Calculated properties

According to r2SCAN, ThGe2 (space group Cmcm) has a calculated density of 8.86 g/cm³, a signed distance to the hull of all other phases (positive above) of 23 meV per atom, a cohesive energy (E_coh) of 5.22 eV atom⁻¹ and a D(EF) of 0.33 per eV per atom. Experiment gives it a density of 8.64 g/cm³ (ZrSi2 type, pycnometry).
According to r2SCAN, half-Heusler MgNiSb has a calculated density of 6.19 g/cm³, a signed distance to the hull of all other phases (positive above) of -50 meV per atom, a cohesive energy (E_coh) of 3.41 eV atom⁻¹ and a D(EF) of 0.48 per eV per atom.